Calculated properties

An indium atom occupying a gallium lattice site next to a calcium atom occupying a gallium lattice site (In_Ga–Ca_Ga) in wurtzite GaN (charge +1, spin 1, about Cs symmetry, nucleus: In with 4 N at 2.08 to 2.12 Å, part of the defect, 4.83 Å from the atom with the most spin) was studied in DFT-HSE06, where its e²Qq/h of ¹¹⁵In equals -73.4 MHz, its EFG asymmetry parameter η equals 0.55 and its Voronoi spin population of the atom equals 0.000 electrons.
Within PBEsol on HSE06 geometries, a vanadium atom occupying a gallium lattice site in monoclinic InGaZnO4 (space group P2/m) (Ga and Zn ordered in rows, charge 0, spin 1, about Cs symmetry, nucleus: In with 6 O at 2.16 to 2.23 Å, 3.64 Å from the atom with the most spin) is found to have an e²Qq/h of ¹¹⁵In of 187 MHz and a Voronoi spin population of the atom of 0.004 electrons.
Within r²SCAN on HSE06 geometries, Mo on In's site next to interstitial O in bixbyite In2O3 (space group Ia-3) (charge 0, spin 1/2, on the In site with 6 O at a mean 2.19 Å, about C1 symmetry, nucleus: In with 6 O at 2.13 to 2.31 Å, 3.31 Å from the atom with the most spin) is found to have an e²Qq/h of ¹¹⁵In of 179 MHz and a Voronoi spin population of the atom of 0.011 electrons.
Within DD-PBE0 on HSE06 geometries, a tantalum atom occupying a hafnium lattice site next to an indium atom occupying a hafnium lattice site (Ta_Hf–In_Hf) in monoclinic HfO2 (space group P21/c) (charge +1, spin 1/2, about C1 symmetry, nucleus: In with 7 O at 2.11 to 2.37 Å, part of the defect, 2.2 Å from the atom with the most spin) is found to have an e²Qq/h of ¹¹⁵In of 108 MHz and a Voronoi spin population of the atom of -0.004 electrons.